Within PBE, YNi2Ge2 (yttrium nickel germanide) (space group I4/mmm) is found to have a formation energy of -0.69 eV/atom.

The (010) surface of Sb4Se3Te3 (space group C2/m) (4.2 Å film) was studied in revPBE, where its calculated band gap equals 1.57 eV. As measured, bulk Sb2Se1.5Te1.5 (alloy) has an optical gap of 0.09 eV (optical properties).

intermetallic Li2AgAu5 (space group C222) was studied in PBE, where its volume equals 17.0 Å³/atom.

A Pd atom occupying a Ti lattice site (6-fold site) in HfZrTi2O8 (hafnium zirconium titanium oxide) (space group Cm) (Pd doping level: 25%) was studied in r2SCAN, where its calculated widest gap near the Fermi level equals 1.914 eV and its calculated gap between filled and empty levels equals 1.914 eV.

Within PBEsol, a thin film exposing the (10-10) face of PdTe2 (palladium telluride) (≈10 Å thick, Te → S substitution at the outermost Te sites) is found to have a mean distance to the nearest neighbour of 2.554 Å, a height between the outermost atoms of 8.204 Å and a distance from a replaced site to the nearest atom of the rest of the film of 2.452 Å.

Within WC, HfZr2CN2(010) (space group Immm) (slab thickness = 4.6 Å) is found to have a work function of 2.17 eV.

Pt4Tl2Bi3I3 (platinum thallium bismuth iodide) (space group Cm) was studied in r2SCAN+D3(BJ), where its formation energy equals -0.34 eV/atom.

Ga5P4As (space group Imm2) was studied in HSE06@PBE, where its calculated smallest direct gap equals 2.074 eV. In experiments on GaP0.8As0.2 (alloy, F-43m), the smallest direct gap is 2.44 eV (polycrystal, 1e+17 carriers per cm³, 300 K, electroreflectance).

A free-standing 2D crystal of 1T-TiSe2 (4-layer stack) was studied in LDA, where its work function equals 5.51 eV.

Within LDA, Ag3VO4 (silver vanadium oxide) (space group P-1) is found to have a calculated widest gap near the Fermi level of 0.832 eV and a calculated gap between filled and empty levels of 0.832 eV.

The (001) surface of MgSiO3 (space group C2/m) (16.7 Å film) was studied in SevenNet-0+D3(BJ) (machine-learned potential), where its surface energy equals 1.76 J/m2.

Within PBE, Tl3AsSeS2 (space group Cm) is found to have a transverse speed of sound in a polycrystal of 0.793 km/s and an elastic Debye temperature of 85.26 K.